r2SCAN+rVV10 run on Pb₂PtSn₃O₁₂ (lead platinum tin oxide) [Cmmm, #65], (110) surface finished: E_surf = 1.55 J/m2
r²SCAN run on ScAl₂Ge₂ (scandium aluminum germanide) [P-3m1, #164], (0001) surface finished: E_surf = 0.85 J/m2
r²SCAN run on H₂O₈Si₂Sr₅(10-3) surface [P2₁/c, #14] (remark: perhaps lowered by a distortion) finished: E_surf = 0.88 J/m2
r²SCAN run on La-Pt-Bi compound La₂Pt₅Bi₃ [Ibam, #72], (101) surface finished: E_surf = 0.61 J/m2
r2SCAN+rVV10 run on TlIn₃Se₄ (thallium indium selenide) [I422, #97], (110) surface finished: E_surf = 0.29 J/m2
r²SCAN run on Rh-Cu-Al compound RhCuAl₂ [Cmme, #67], (111) surface finished: E_surf = 1.88 J/m2
r2SCAN+rVV10 run on Be₂GeTe₄(110) surface [P-42c, #112] finished: E_surf = 0.55 J/m2
r²SCAN run on CsTlTe (cesium thallium telluride) [Pnma, #62], (001) surface finished: E_surf = 0.17 J/m2